Computed values

| formula | system | functional | remark | out-of-plane IR intensity per cell [km/mol] |
|---|---|---|---|---|
| α-cristobalite SiO2(101) with 4.9 single silanols per nm² | band of the O-H stretch of OH bonded to Ga (2 modes per cell) at the reacting site before the step Ga-O-H* + HfCl4 → Ga-O-HfCl3* + HCl (earlier: GaMe3 binds at O-H and loses Me as CH4, then H2O replaces the grafted group's Me with OH, releasing CH4 (twice)), 1.6 nm² cell | rev-vdW-DF2 | not checked against measurements | 33 |